According to rVV10, Mg₄BrClI₆ in Cm has an effective mass of electrons of 0.28 mₑ. At the rSCAN level, NaAlS₂ in C2 shows an effective mass of electrons of 0.43 mₑ. At the r2SCAN level, InGaAl₂P₄ in Cm (biaxially strained by -4.5% in the (001) plane) (remark: without LO-TO splitting) shows a top zone-centre optical mode of 479 cm^-1. At the PBEsol level, TlAsF6 in R-3m (on the lattice of TlSbF6) (remark: without LO-TO splitting) shows a top zone-centre optical mode of 640 cm^-1. At the PBEsol level, LiMg₂AlTe₄ in I4̄2m (P = 1.5 GPa) (remark: without LO-TO splitting) shows a top zone-centre optical mode of 336 cm^-1. According to PBEsol, W₂SiGe₃ in Amm2 has a formation energy from the elements of -0.1 eV per atom. At the PBEsol level, CuBC₄N₄ in P4̄3m (uniaxial strain ∥ [001]: -4.5%) shows an ε(0) of 3. According to PBEsol, Al₅As₂P₃ in R3m (biaxially strained by +1.5% in the (0001) plane) (remark: without LO-TO splitting) has a top zone-centre optical mode of 446 cm^-1. According to PBEsol, Sc₂SeS in R3̄m has an elastic tensor component C13 of 73.51 GPa, an elastic tensor component C33 of 151.4 GPa, an elastic tensor component C44 of 76.06 GPa, a Poisson's ratio (Voigt–Reuss–Hill average) of 0.280, a longitudinal sound velocity vl (polycrystalline) of 6.034 km s⁻¹ and a transverse sound velocity vt of the polycrystalline aggregate of 3.334 km s⁻¹. At the PBEsol+D3 level, Al₂PSb in P3m1 (P = 1 GPa) shows a volume per atom of 24 A^3/atom. At the SCAN+rVV10 level, ScTiCo4 in F-43m shows a volume per atom of 12 A^3/atom. At the PBEsol level, Zn₅SeTe₄ in Imm2 shows a volume per atom of 27 A^3/atom.